First-principles data

Calculations on PbO [P4/nmm] with rVV10 yield a lattice parameter a of 4.081 Å, a lattice parameter c of 4.992 Å, a mass per unit volume of 8.916 g/cc and a mean nearest-neighbour distance of 2.364 Å. In the lab, it shows a = 3.98, c = 5.02 Å (tetragonal) and a density of 9.36 g/cm³ (litharge).